First-principles data

According to r2SCAN, an O vacancy in the near-interface region of SiO2 on strained Si0.75Ge0.25(001) (matched to Si) (2.0 Å into the amorphous SiO2 from interface 1, total charge 0, reaction: Si-Si + HCl → Si-Cl + H-Si) (remark: one path at one site in one model; may include a change elsewhere in the stack; not checked against measurements) has a relative energy of the initial state (zero: separated neutral site and HCl gas molecule) of 0.70 eV, an apparent reaction barrier measured from the isolated neutral site and gaseous HCl of 1.63 eV and a ΔEFS vs. neutral site + HCl(g) of -0.64 eV.